Formula, Space group, Case, Method, Hydrolysis energy (forming H2Se) [eV per H₂O]
Na2HfSe3, C2/m, anion: Se, r2SCAN+rVV10, -0.36